- rhombohedral Nb3Mo3SnSi(0001) surface (R3): r²SCAN surface energy γ 2.51 J/m^2
- tetragonal Ti4GeSb2 (I4/mcm): r²SCAN (remark: the magnetic order is undecided) magnetic moment per atom 0.00 μ_B/atom
- Mg2Mn2Nb2O9 (P-3c1), (01-14) surface: r²SCAN surface energy γ 1.15 J/m^2
- rhombohedral Zr4CN3(01-18) surface (R-3m): r²SCAN r2SCAN energy change on adsorption of H2O without dissociation -0.74 eV
- trigonal ZrMo2O8 (P-3m1): HSE06 calculated smallest valence-to-conduction band separation at the same k-point 4.62 eV
- alpha-quartz SiO2 (P3121): HSE06 calculated band-gap energy 7.78 eV; vs experimental value: band gap 9.0 eV (quartz, approximate)
- orthorhombic Sr2ZnP2(011) surface (Cmc2_1): r2SCAN+rVV10 (remark: may be polar) surface energy γ 0.91 J/m^2
- alpha-Cu2As2O7: r²SCAN bulk modulus 77 GPa
- tetragonal In2GaP3 (I-4m2): r²SCAN magnetic moment per atom 0.00 μ_B/atom
- Cs5GeAs3 (Pnma), (001) surface: the study of adsorption in HSE06 (starting from r2SCAN's structures) HSE06 ΔE_ads(S) -1.37 eV
- monoclinic Ag2CdSnSe2S2 (C2): r2SCAN+rVV10 volumetric mass density 5.40 g/cm³, signed distance to the hull of all other phases (positive above) 20 meV/atom, cohesive energy 3.24 eV/atom
- trigonal Tl2HfF6 (P-3m1): HSE06 calculated smallest valence-to-conduction band separation at the same k-point 6.25 eV
- Y2Sc3Rh2 (C2/m): r²SCAN (remark: the magnetic order is undecided) magnetic moment per atom 0.13 μ_B/atom
- tetragonal ZrNiGe2 (P4/nmm): r²SCAN bulk modulus 132 GPa
- rhombohedral Ge3As2Te6 (R-3m): HSE06+D3 V/N 25.4 A^3/atom
- orthorhombic Mn8Ge (Fmmm): r²SCAN volumetric mass density 6.40 g/cm³, signed distance to the hull of all other phases (positive above) 28 meV/atom, cohesive energy 3.35 eV/atom, D(EF) 0.58 per eV per atom